LAK on r²SCAN geometries gives an In atom (neighbours O at 2.07, 2.13, 2.21, 2.23, 2.27 and 2.30 Å; nearest metal Ga at 3.02 Å; 4.58 Å from the defect) at an O vacancy with one H 3.1 Å away (charge 0; as H on metal; the missing O was bonded to 1 In and 2 Ga; the metals nearest to the vacant site are Ga at 1.9 Å, Ga at 2.2 Å, In at 2.2 Å, Ga at 2.6 Å and Ga at 3.5 Å) in amorphous In-Ga oxide (In:Ga = 1:1) (remark: not checked against measurements; a learned potential made the glass; it may ionize in a larger cell; the isotropic part lacks core polarization; this form is never the stable one in HSE06) an isotropic ¹¹⁵In HFCC of 106 MHz, an A_min(¹¹⁵In) (hyperfine principal value of smallest magnitude) of 104 MHz, a ¹¹⁵In hyperfine coupling tensor principal component (intermediate in magnitude) of 104 MHz and a largest-magnitude principal value of the ¹¹⁵In hyperfine tensor of 109 MHz.
ωB97M-V/SMD//B3LYP-D4 gives the intermediate in the aqueous oxidation of the Si-Si bond of SiH2-SiH2 in the ring SiH2(SiH2)4 (a cluster model of amorphous silicon) by H2O2 (3 further explicit waters, etchant at 1 mol/L, multistep oxidation; at this point: adduct) a Si-Si Wiberg bond order (bond to the leaving group) of 0.95, an IAO partial charge of the central Si of 0.35 e, an IAO charge q(Si) of the leaving atom of 0.18 e and a Wiberg bond index of the newly formed Si–O bond of 0.27.
r²SCAN+rVV10 on rev-vdW-DF2 geometries gives an ordered monolayer of the silanetriol C8H20O3Si (O-H* + R-Si(OH)3 → O-Si(OH)2R* + H2O, R = octyl) on Si(111), with one OH on each top Si atom (remark: this kind of calculation missed its lab check; the silanes aren't cross-linked) an optimal packing density in terms of energy per molecule, comparing 3.13 and 3.91 of 3.13 molecules/nm².
LDA on rescaled PBEsol geometries gives a (4-1-30)-oriented surface of Co (cobalt) in P6_3/mmc, no. 194 (non-reconstructed, misoriented from (10-10), terraces capped by a narrowly spaced plane pair, energetically preferred edge termination at the PBEsol level, its lowest-coordination site being Co with 7 nearest neighbors) (remark: not checked against measurements) a WF of 4.92 eV. Experimentally, Co (phase not stated) has a work function of 5 eV (typical literature value).
HSE06 on r²SCAN geometries gives an O atom (bonded to 1 Ga and 2 Zn; 3.07 Å from the defect) at an O vacancy (charge 0; the missing O was bonded to 2 Ga and 1 Zn; nearest metals Ga at 1.5 Å, Ga at 1.6 Å, Zn at 1.6 Å, Zn at 3.7 Å and Ga at 3.8 Å) in amorphous GaZnO_x (Ga/Zn = 2/1) (remark: such values missed their lab check; a learned potential made the glass; the sign means little, as η is near 1) a ¹⁷O quadrupole coupling constant (C_Q) of 3.87 MHz.
r2SCAN meta-GGA predicts that diffusion of interstitial potassium in quartz-type germanium dioxide (path: the lowest for long-range travel along one line, charge +1) (remark: not checked against measurements) has a migration energy E_m at ΔV/V_0 = -1.5% (hydrostatic) of 0.175 eV, a migration energy E_m at ΔV/V_0 = +1.5% (hydrostatic) of 0.157 eV, a migration barrier E_m (ε_biaxial = -2%, (001) plane) of 0.195 eV, a migration barrier E_m (ε_biaxial = +2%, (001) plane) of 0.133 eV, a migration energy at -1% strain under uniaxial stress along [100], most favorable orientation of 0.217 eV and a migration energy at +1% strain under uniaxial stress along [100], most favorable orientation of 0.128 eV.
HSE06-D3(BJ)//r²SCAN+rVV10 gives the etch step (*Ge)GeF3 + H2O(g) → *GeH + GeF3(OH)(g) (H2O breaking the last Ge-Ge back bond; once the site has reacted with 2 F2) on (2×1)-reconstructed Ge(100) surface with each dimer atom capped by a single F (lateral cell size: 1.28 nm²) (remark: its k-points omit Γ, so the gap may be too wide; may include the relief of strain in an etched pit; other bonds change too) a calculated E_LUMO − E_HOMO of the reacted thin slab (surface states counted, any gas product removed) of 1.85 eV, an E_HOMO of the reacted slab (E_vac = 0, any gas product removed) of -7.59 eV and a bottom of the slab's unoccupied states relative to vacuum at the end of the step, with any evolved gas removed of -5.75 eV.
r²SCAN+rVV10 predicts that a freestanding WS2 monolayer with adsorbed W(CO)6 (molecular adsorbate, areal density 0.72 nm⁻²) has a net Bader charge of the adsorbate of -0.03 e and a vacuum-level change caused by the adsorbate of -0.03 eV.
r²SCAN+rVV10 predicts that a freestanding (001)-oriented film of θ-phase Al2O3 (C2/m, 6 cation layers thick) (Miller indices based on a 11.8 × 2.9 × 5.6 Å unit cell, relaxed in-plane lattice constants, areas taken before relaxation, unpassivated) (remark: not checked against measurements; the k-mesh can miss a band edge) has an ionisation potential averaged over the two faces of 8.62 eV and a χ (mean of both faces) of 4.71 eV.
r2SCAN meta-GGA gives a single oxygen vacancy near the interface between (100)-oriented orthorhombic Hf0.5Zr0.5O2 and the amorphous SiO2 beneath it (5.9 Å into the orthorhombic Hf0.5Zr0.5O2 from interface 1, total charge +2, reaction: H in the O vacancy + H on a nearby anion → the vacancy + H2) (remark: one path at one site in one model; the reactants have a lower arrangement; not checked against measurements) an activation energy of the forward reaction of 0.86 eV and a total-energy change from initial to final state of 0.73 eV.
rev-vdW-DF2 with HSE06 band edges gives a substitutional cadmium impurity at the silicon site (Cd_Si) in zircon-type hafnium silicate (using elemental reference phases for the atomic chemical potentials) (remark: not converged with the cell's size; not checked against measurements) a defect formation energy with E_F halfway between the VBM and CBM of 8.60 eV and a ground-state defect charge for E_F − E_V = E_g/2 of -2 e.
RPBE//rev-vdW-DF2 gives OH* dissociation to H* and O* on the Hf/N-terminated HfN(100) surface (remark: the barrier may be too low, as DFT didn't follow the whole path) an activation barrier relative to the adsorbed reactant of 1.52 eV.
r²SCAN on r²SCAN+rVV10 geometries gives the adsorbed product of the step O-SiH2I* + O3 → O-SiHI(OOOH)* (earlier: SiH2I2 binds at O-H and loses I as HI) on α-cristobalite SiO2(101) with 4.9 single silanols per nm² (coverage 0.61 per nm²) (remark: the product may have lower forms) an E_vac(with adsorbate) − E_vac(without adsorbate) of 0.07 eV.
RPBE gives a single Mn adatom at a close-packed step of Ta(110) (remark: the same calculation in r2SCAN+rVV10 missed its lab check on metal adatoms; functionals disagree on its spin) an adsorption energy at the step foot, relative to the free atom (negative = bound) of -3.422 eV.
B2GP-PLYP-D3(BJ)//ωB97X-D3(BJ) gives the gas-phase dissociative electron attachment e⁻ + Zr(NHtBu)(OMe)3 → Zr(OMe)3⁻ + NHtBu (remark: not checked against measurements) a thermochemical threshold at 0 K of 3.78 eV.
r²SCAN+rVV10//rev-vdW-DF2 predicts that NH2 adsorbed on a (110) molybdenum surface already carrying 2.3 ethylcyclopentadienyl ligands per square nanometer (periodic surface cell of 1.75 square nanometres) (remark: the same calculation in rev-vdW-DF2 missed its lab check on clean surfaces; the clean surface's cell may differ in width) has a change in E_ads with respect to the pristine surface (positive = less strongly bound) of 0.26 eV.
r2SCAN meta-GGA gives a silicon–calcium defect pair (Si_Al–Ca_Al) in wurtzite aluminum nitride (ground-state configuration in each charge state) (remark: the spin is unsure; the pair may not be bound; not checked against measurements) a lowest principal value of the force dipole tensor at defect charge q = +2, Fermi level at the top of the valence band (positive when it dilates the crystal) of 5.2 eV, an elastic dipole tensor, middle principal component, q = +2, E_F at VBM, positive if the defect expands the lattice of 8.9 eV and a P_1 in the +2 charge state for E_F = E_v (elastic dipole principal values ordered P_1 ≥ P_2 ≥ P_3, positive for dilatation of the crystal) of 20.8 eV.
HSE06 hybrid DFT predicts that In on Ga's site next to Mn on Ga's site in wurtzite GaN in P63mc (charge +1, spin 3/2, about C1 symmetry, nucleus: In with 4 N at 2.09 to 2.16 Å, part of the defect, 3.21 Å from the atom with the most spin) (remark: the isotropic part lacks core polarization) has a ¹¹⁵In isotropic hyperfine constant of 32.6 MHz and an axial hyperfine parameter b for indium-115 (with A∥ = a + 2b) of 1.18 MHz.
ωB97M-V/SMD//B3LYP-D4 predicts that the aqueous cleavage of the Mo-O bond of MoO2(OH)-OMoO2OH (a cluster model of MoO3) by acid hydrolysis with H3O⁺ (3 further explicit waters, etchant at 1 mol/L, hydrolysis) (remark: this method missed its lab check; the metal has fewer neighbors than in many solids, so may react far more easily than its film; the metal may hold too few waters; ωB97M-V's barriers on metals are below measured ones; forms with a further bridge, which can be much lower, were left out) has a Gibbs energy of activation at 25 °C taken as the largest increase from the reactants or any preceding minimum of 48.1 kJ/mol and a log10 of the Eyring rate constant per bond (s⁻¹) at 25 °C and 1 M etchant of 4.4.
r2SCAN meta-GGA predicts that an O atom (bonded to 2 In and 1 Ga; 3.76 Å from the defect) at interstitial H (charge +1; as a hydroxyl; nearest metals Zn at 2.3 Å, In at 2.4 Å, In at 2.6 Å, In at 2.7 Å and In at 3.5 Å) in a-InGaZnO (In:Ga:Zn = 3:2:1) (remark: not checked against measurements; a learned potential made the glass; without the cell's charged background, about 0.2 eV higher per unit of positive charge; with the core hole its sign may differ) has a ΔE_B(O 1s, initial state) with respect to the pristine-film O average of 0.17 eV and an initial-state O 1s core-level binding energy shift relative to the same atom in the defect-free structure of 0.13 eV.
PBEsol + transition-state theory with r²SCAN vibrations gives atomic Pd adsorbed on the Si-terminated (001) facet of PdSi (structure type MnP) (most stable termination, unreconstructed) (remark: the same calculation in r2SCAN missed its lab check on pure metals' adatoms; its lowest form is 2 × Si vacancy plus 2 × Si adatom plus Pd adatom; a lower path may exist; a lower form of the defect may exist; may depend on the cell's size; this ideal face wouldn't be stable in equilibrium) a log10 of the defect diffusivity along [010] in cm²/s at 300 °C of -13.7.
harmonic transition-state theory on RPBE//rev-vdW-DF2 predicts that CH3OH* → CH3* + OH* on Ir(111) precovered with 9.7 O atoms/nm² (periodic surface cell of 1.03 square nanometres) (remark: the layer rearranges into a higher form than its reference, and a lower one may exist; the barrier may be too high, as the path starts above the reactants' lowest state; the search may have missed a lower arrangement of the layer) has a log10 of the reverse rate constant in s⁻¹ at 300 °C, per site at unit coverages of -1.1.
PBEsol on r²SCAN+rVV10 geometries gives a free-standing (111) slab of cubic (Fm-3m) HfO2 with 5 cation layers (after adsorption of 1 HF per 44 Å² on each of the two surfaces) (remark: not checked against measurements; the film left that phase as it relaxed, and what it became depends on the search) a surface excess energy per unit area relative to the parent crystal and gaseous HF at 0 K, averaged over both sides of 0.146 J m-2 and an energy with respect to the bulk monoclinic (P21/c) phase and isolated HF at 0 K of 243.5 meV per cation.
LAK on r²SCAN geometries gives a Ga atom (bonded to 4 O; 3.61 Å from the defect) at an O vacancy (charge +2; the missing O was bonded to 2 Ga and 1 Zn; nearest metals Zn at 2.1 Å, Ga at 2.4 Å, Ga at 2.6 Å, Ga at 2.9 Å and Ga at 3.2 Å) in amorphous GaZnO_x (Ga/Zn = 5/1) (remark: such values missed their lab check; a learned potential made the glass) a ⁷¹Ga NMR quadrupolar coupling parameter C_Q of 6.6 MHz.
HSE06 ΔSCF on r²SCAN+rVV10 geometries gives a C atom (bonded to 3 H and C; one of 3 alike) of intact adsorbed AlEt3 on pristine MgO (100) facet (0.71 nm⁻² coverage) (remark: not checked against measurements) a ΔE_B(C 1s) relative to C bound to 3 H and C in the free Al(C2H5)3 molecule of -1.44 eV.
r²SCAN+rVV10 gives the reaction Ta-N + HBr → Ta-Br + H-N of one molecule with one Ta-N bond in Ta3N5 glass (final state of the reaction at one typical site: 2.18 Å bond, attacked Ta with 6 N neighbors, leaving N with 3 Ta neighbors, angles to the bond 92° and 95°) (remark: a learned potential made the glass; other bonds change too; the molecule falls apart with no barrier; the attacked bond doesn't fully break) an internuclear distance r between the attacked tantalum and the leaving nitrogen of 2.25 Å, a Ta–Br distance (attacked atom to the molecule's Br) of 3.25 Å, a distance between the attacking molecule's bromine and the transferring hydrogen of 2.47 Å and a distance of the transferred hydrogen atom from the leaving nitrogen atom of 1.02 Å.
RPBE on rescaled r²SCAN geometries predicts that a single C atom inserted into amorphous Ta4N5 (not ZPE-corrected, mean across cells) (remark: not checked against measurements; a most stable site has a host atom moved to another place, and a lower one may have been missed; an unconverged hop may be higher; a cell of the glass isn't fully settled; the settled glass's own saddles weren't calculated, which makes the barrier unsure; for H in metallic glasses such barriers are mostly above the measured ones; a learned potential made the glass) has an E_a for diffusion of 3.90 eV.
r²SCAN+rVV10 on rescaled r²SCAN geometries gives interstitial iodine (I_i) in Pt (platinum) in Fm-3m, no. 225 (minimum-energy position, for HI decomposing to dissolved I and free H2) (remark: not checked against measurements; run without spin, though r2SCAN would give the crystal moments; the small cell strains the interstitial, raising its energy) a heat of solution without zero-point correction of 7.54 eV and a ZPE-corrected solution energy (ZPE from r2SCAN) of 7.57 eV.
HSE06 hybrid DFT predicts that an O vacancy with added N near the interface of amorphous HfO2 on amorphous InGa3Zn2O8 (1.4 Å into the amorphous InGa3Zn2O8 from interface 1) (remark: one site in one model) has a spin-only total magnetic moment of the supercell, charge state -1 of 0.00 μB, a shortest bond length of the N atom, to Ga, charge state -1 of 1.854 Å and a partial charge of the nitrogen atom from intrinsic atomic orbitals, charge state -1 of -1.07 e.
optB88-vdW//rev-vdW-DF2 predicts that the reaction CH4* → CH3* + H* on Si-terminated IrSi(011) (axes b < a < c) precovered with 10.2 F per nm² (1.57 nm² cell) (remark: the same calculation in rev-vdW-DF2 missed its lab check on clean surfaces' barriers; the surface itself rearranges; the layer rearranges into a lower form than its reference; an adsorbed state may be short-lived; the layer has a lower arrangement that the search missed; the search may have missed a lower arrangement of the layer; may include a further rebuilding of the surface; the products may have a lower form, or attract; a reactant or product has no intact minimum) has a reverse barrier referenced to the products adsorbed separately of 0.40 eV.
r2SCAN meta-GGA gives an O atom (bonded to 2 In and 1 Ga; 2.78 Å from the defect) at an O vacancy holding one H (charge +1; as H on metal; the missing O was bonded to 1 In and 2 Ga; nearest metals Ga at 1.9 Å, Ga at 2.1 Å, In at 2.2 Å, Ga at 3.6 Å and Ga at 3.6 Å) in amorphous InGaO_x (In/Ga = 1/5) (remark: not checked against measurements; a learned potential made the glass; without the cell's charged background, about 0.2 eV higher per unit of positive charge; with the core hole its sign may differ) a ΔE_B(O 1s, initial state) with respect to the pristine-film O average of -0.51 eV and an initial-state O 1s core-level binding energy shift relative to the same atom in the defect-free structure of 0.39 eV.
ωB97X-D3(BJ) gives the gas-phase formation of TaCl2I3 and HI from TaClI4 and HCl by protonolysis a molar reaction entropy Δ_rS at T = 298 K and p = 1 bar of -0.2 J/(mol K) and a ZPE correction to ΔH_rxn of -1.9 kJ/mol.